Simulation summary

compound, symmetry, system, theory, elastic stiffness constant C44 [GPa], Poisson's ratio (Hill), polycrystalline P-wave velocity [km/s], transverse sound velocity v_t of the polycrystalline aggregate [km/s], θ_D from elastic constants [K]
GdPt₃Ge, "P4mm, #99", keeping the ScPt₃Ge lattice, PET-OMat-S (machine-learned potential), 54.76, 0.221, 3.311, 1.982, 246.2